Calculated properties

Formula & Space group & System & Method & E_form [eV atom⁻¹] \\
\hline
Li2HfI6 & No. 146 & - & r2SCAN+rVV10 & -1.17 \\
LaCo2As2 & No. 139 & - & DFT-r2SCAN & -0.76 \\
Sr4CoO5 & No. 11 & - & DFT-r2SCAN & -2.58 \\
MgW3N6 & P63/mmc & - & DFT-r2SCAN & -0.65 \\
WFe3Co2Al4 & No. 166 & - & DFT-r2SCAN & -0.27 \\
RaTe & Fm-3m & - & DFT-r2SCAN & -2.00 \\
Zr2Os2Si & No. 15 & - & DFT-PBE & -0.48 \\
LiCuSe & No. 129 & - & DFT-r2SCAN & -0.76 \\
BaZnGa & No. 194 & ISPIN = 1 & DFT-r2SCAN & -0.37 \\
Mn2Rh3As & No. 71 & - & DFT-r2SCAN & -0.48 \\
CsAuCl3 & I-42m & no spin & r2SCAN+rVV10 & -1.24 \\
Co3Si2O5(OH)4 & No. 157 & - & r2SCAN+U+rVV10 & -1.82 \\